DFT results

Crystal, Case, Theory, Remark, Total Bader charge of the atoms that came from the gas (at the transition state) [e]
"β-Si₃N₄(0001) (OH: 6.0 nm⁻², NH: 6.0 nm⁻²)", "etch step (*N)2Si(OH)2 + H2O(g) → (*N)Si(OH)3 + *NH (H2O breaking the Si-N back bond; once the site has reacted with 1 H2O; the site also has a dative bond to *NH2), 1.50 nm² surface cell", r²SCAN+rVV10, "the surface is metastable, as it has a lower form; charges from the smooth valence density", -0.11